DFT results

* LiBPO$_{4}$F (Cc): hybrid DFT (HSE06) calculated energy gap 8.5 eV
* TiCl$_{2}$ (titanium dichloride) (C2/c): r2SCAN+U+rVV10 calculated energy gap 1.7 eV